DFT results

Ga2ZnSTeSe2 in P1, triclinic was studied in B3PW91 (remark: doubtful: it includes the strain energy of another functional's geometry), where its energy of mixing from ZnGa2SSe3 and ZnGa2STe3 in the P1 structure equals 7.166 meV/atom.